VSnS3Se (Ima2, No. 46) | PET-OMat-S (machine-learned potential) (remark: without LO-TO splitting) | highest phonon wavenumber at q = 0 (without LO–TO splitting): 371 1/cm